Simulation summary

[r2SCAN+rVV10] PrSiS3 (P21/c): B_0 = 56 GPa